According to r2SCAN, Ga3AsN2 in I-4m2 has a D(E) averaged from about 0.4 eV below to about 0.4 eV above EF of 0.065 states/eV per atom.
At the PBEsol level, Ag_Pt in NiPtGeSi in Pmn21 (1 out of 8) shows a length of lattice vector a of 3.501 Å, a cell parameter along the b axis of 5.532 Å, a cell parameter along the c axis of 5.850 Å, a mean distance between the dopant and its 10 nearest neighbours of 2.656 Å and a relative change in mean atomic volume of 0.623 %.
According to PBEsol+D3(BJ), a (11-20) slab of ordered Zn0.5Hg0.5Te in R3m (t_film = 9.0 Å) has an ionization energy of 5.14 eV.
According to PET-OMat-S (machine-learned potential), WSiC2 in P-4m2 (remark: doubtful: the cell and its end members may not have kept one structure) has an enthalpy of mixing ΔH_mix from the F-43m end members SiC and WC of 284.8 meV atom⁻¹.